Simulation summary

Compound	Space group	System	Functional	Mean outward displacement of first-shell atoms from the defect site [Å]	Maximum host-atom displacement [Å]
ordered W0.5Mo0.5S1.75Se0.25	#6	neutral v_S center (site 3 of 7), 24-atom supercell	PBE+D3(BJ)	-0.029	0.054
InGa3Sb4	Amm2	neutral Sb vacancy (next to 4 Ga), 32-atom cell	r²SCAN	-0.040	0.559